Computed values

Mn1 Sc4 Zn3 (P4/mmm, No. 123) | DFT (r2SCAN) | elastic anisotropy index Aᵁ: 1.0
C1 Co2 Cr1 Zn1 (P4/mmm, No. 123) | DFT (r2SCAN) | elastic anisotropy index Aᵁ: 0.80